Task: estimate the r2SCAN+rVV10 result for the band of the O-H stretch of weakly hydrogen-bonded OH bonded to Si (one mode per cell) at the reacting site before the step O-Hf(C5H5)(NMe2)(OH)* + H2O → O-Hf(C5H5)(OH)2* + HNMe2 (earlier: HfCp(NMe2)3 binds at O-H and loses NMe2 as HNMe2, then H2O replaces the grafted group's NMe2 with OH, releasing HNMe2) on α-cristobalite SiO2(101) with 4.9 single silanols per nm² (1.6 nm² cell).
Answer: mean length of the stretching bonds 0.969 Å, Cartesian force constant between the bond's two atoms (along the bond) 46.6 eV/Å² and hydrogen-bond length from H to N 2.48 Å

Q: What does GGA-PBEsol give for the band of the Si-H stretch of SiH2 bonded to two O (the lower in wavenumber of 2 such; one mode per cell) at the reacting site after the step O-H* + O-SiH3* → (O)2SiH2* + H2 (earlier: SiH3(NiPr2) binds at O-H and loses NiPr2 as HNiPr2) on OH-terminated amorphous InGaZnO4 (6.9 OH nm⁻²) (1.2 nm² per periodic cell) (remark: one small patch, and a learned potential made the glass; the product may have lower forms)?
A: The mean length of the stretching bonds is 1.515 Å.